Calculated properties

| formula | space group | method | largest atomic moment [μB] | magnetisation [T] | lead of parallel spins over the best other order [meV per magnetic atom] |
|---|---|---|---|---|---|
| PbMnO(BO3) | Pnma | r²SCAN+U+rVV10 | 3.31 | 0.55 | 3.3 |